According to HSE06-D3(BJ)//r2SCAN+rVV10 with a ωB97M-V cluster correction, the reaction O-H* + MoO2Cl2 → O-MoO2Cl* + HCl on OH/H-terminated Si(100)-(2×1) (one of each per dimer, all OH on the same side of the dimer row) (1.18 nm² cell) (remark: r2SCAN+rVV10 missed its lab check on barriers) has a transition-state energy (relative to the separated reactants) of -0.33 eV.